Calculated properties

Within PBEsol, rhombohedral Lu$_2$C$_3$N$_6$ [R$\bar{3}$c, No. 167] is found to have a lowest zone-center optical phonon frequency (negative if imaginary) of 53.10 cm-1.

cubic nickel zirconium fluoride (NiZrF$_6$) [Fm$\bar{3}$m, No. 225] (ε$_{biax}$ = -0.75% in the (001) plane) was studied in r2SCAN, where its lowest zone-center optical phonon frequency (negative if imaginary) equals -61.51 cm-1.

Within PBEsol, orthorhombic InLaO$_3$ [Pnma, No. 62] is found to have a lowest zone-center optical phonon frequency (negative if imaginary) of 66.98 cm-1, a mean electronic dielectric constant ε$_∞$ of 4.949 and a zero-frequency electronic refractive index (directional average) of 2.225.

Within r2SCAN, orthorhombic intermetallic WRuPtPd [Pmmm, No. 47] is found to have a lowest zone-center optical phonon frequency (negative if imaginary) of 40.76 cm-1.

Within PBEsol, rhombohedral CsClI$_6$ [R$\bar{3}$m, No. 166] is found to have a lowest zone-center optical phonon frequency (negative if imaginary) of -72.88 cm-1.

Within r2SCAN+D3(BJ)-ATM, tetragonal lithium silver gallium sulfide (LiAgGa$_2$S$_4$) [I$\bar{4}$, No. 82] is found to have a lowest zone-center optical phonon frequency (negative if imaginary) of 61.57 cm-1, a mean electronic dielectric constant ε$_∞$ of 5.364, a zero-frequency electronic refractive index (directional average) of 2.316 and an extraordinary minus ordinary refractive index of -0.005.

Within r2SCAN, triclinic Cu$_2$BaGeS$_3$Se [P1, No. 1] is found to have a lowest zone-center optical phonon frequency (negative if imaginary) of 35.02 cm-1.

Within PBEsol, tetragonal intermetallic BaMgIn$_3$ [I$\bar{4}$m2, No. 119] is found to have a lowest zone-center optical phonon frequency (negative if imaginary) of 46.56 cm-1.

orthorhombic zirconium vanadium oxide (ZrV$_2$O$_4$) [Imma, No. 74] was studied in HSE06, where its lowest zone-center optical phonon frequency (negative if imaginary) equals 59.95 cm-1.

MgZn2O3 [I-4m2] was studied in PBEsol, where its lowest zone-center optical phonon frequency (negative if imaginary) equals 115.6 cm-1, its isotropic average of the lattice thermal conductivity tensor at 300 K equals 30.99 W/m·K, its 300 K lattice thermal conductivity (LTC) transverse to the c axis equals 33.85 W/m·K and its Tr(κ$_L$)/3 at 300 K with zero isotopic mass variance equals 33.47 W/m·K.

trigonal In$_3$Ga$_3$As$_4$Bi$_2$ [P3m1, No. 156] was studied in PBEsol, where its lowest zone-center optical phonon frequency (negative if imaginary) equals 18.37 cm-1.

Mg3N2 [P63/mmc] (-2.25% biaxial strain in the (0001) plane) was studied in PBEsol, where its lowest zone-center optical phonon frequency (negative if imaginary) equals 134.7 cm-1.

Within r2SCAN, orthorhombic scandium silicide (ScSi$_2$) [Cmcm, No. 63] is found to have a lowest zone-center optical phonon frequency (negative if imaginary) of 158.6 cm-1.

Within r2SCAN, cubic bismuth tin oxide (Bi$_{12}$SnO$_{20}$) [I23, No. 197] (-2.4% [111] uniaxial strain) is found to have a lowest zone-center optical phonon frequency (negative if imaginary) of 45.65 cm-1.

tetragonal intermetallic AuNiSn [P4/nmm, No. 129] was studied in MACE-MPA-0 (machine-learned potential), where its lowest zone-center optical phonon frequency (negative if imaginary) equals 50.96 cm-1.

tetragonal intermetallic LaTiPt$_2$Zn [I$\bar{4}$m2, No. 119] was studied in SevenNet-l3i5 (machine-learned potential), where its lowest zone-center optical phonon frequency (negative if imaginary) equals 51.98 cm-1.

RbRhS2 [R-3m] was studied in r2SCAN, where its lowest zone-center optical phonon frequency (negative if imaginary) equals 82.64 cm-1, its isotropic average of the lattice thermal conductivity tensor at 300 K equals 9.746 W/m·K, its 300 K lattice thermal conductivity (LTC) transverse to the c axis equals 12.33 W/m·K, its κ$_L$ along the c axis at 300 K equals 4.573 W/m·K and its Tr(κ$_L$)/3 at 300 K with zero isotopic mass variance equals 9.933 W/m·K.

TiTa2C3 [Immm] was studied in PBEsol, where its lowest zone-center optical phonon frequency (negative if imaginary) equals 145.4 cm-1.

Within PBEsol, ZnGeN2 [R-3m] is found to have a lowest zone-center optical phonon frequency (negative if imaginary) of 92.80 cm-1.

Within GFN1-xTB (tight binding), Nb8Tl [Fmmm] (remark: doubtful: it relaxed to a cell whose proportions differ from the given one's by over 8%) is found to have a lowest zone-center optical phonon frequency (negative if imaginary) of -37.37 cm-1.

Within PBEsol, Al3P2N [P-4m2] is found to have a lowest zone-center optical phonon frequency (negative if imaginary) of 88.66 cm-1, a mean electronic dielectric constant ε$_∞$ of 7.992, an isotropic average of the lattice thermal conductivity tensor at 300 K of 22.85 W/m·K, a 300 K lattice thermal conductivity (LTC) transverse to the c axis of 26.22 W/m·K, a Tr(κ$_L$)/3 at 300 K with zero isotopic mass variance of 22.85 W/m·K and a zero-frequency electronic refractive index (directional average) of 2.827.

orthorhombic intermetallic Cu$_2$In [Cmcm, No. 63] was studied in r2SCAN, where its lowest zone-center optical phonon frequency (negative if imaginary) equals 79.42 cm-1.

Within PBEsol, orthorhombic intermetallic Ti$_4$Ni$_3$Cu [Pmmm, No. 47] is found to have a lowest zone-center optical phonon frequency (negative if imaginary) of -75.17 cm-1.

monoclinic Ac$_4$N$_2$Se$_3$ [C2/m, No. 12] was studied in PBEsol, where its lowest zone-center optical phonon frequency (negative if imaginary) equals 53.88 cm-1.